First-principles data

| formula | symmetry | case | functional | N(E) within ~0.2 eV of E_F [states/eV per atom] |
|---|---|---|---|---|
| IrPtSi2 | P21/m | (010) plane strained biaxially by +1% | r2SCAN | 0.134 |